Calculated properties

Crystal, Symmetry, System, Functional, Remark, Calculated VBM–CBM gap [eV], experimental value
plutonium(III) oxysulfide (Pu2O2S), P-3m1, "ε_[0001] = +1.6%, uniaxial", WC, doubtful, 0.00, -
hafnium(IV) oxide (HfO2), P4_2/nmc, -, HSE06, -, 6.36, HfO2 (phase not stated): band gap 5.8 eV